Calculations on cleavage through a sheet of Ta on Ti sites in the (100) plane of TiN in Fm-3m (2.79 Ta per nm² or 1 per 4 primitive cells of the plane, neutral cell, cut between atomic planes 2.12 Å apart, with Ti and N outermost on both sides) with r2SCAN+rVV10 on r2SCAN geometries (remark: not checked against measurements) yield a change in rigid work of separation per Ta atom relative to the pure crystal of -0.06 eV, an ideal cleavage strength (rigid separation, estimated at the opening where the r2SCAN stress peaks) of 34.3 GPa and a relative shift of the maximum traction from the pure-crystal value, estimated at the opening of maximum traction in r2SCAN of 0.9 %.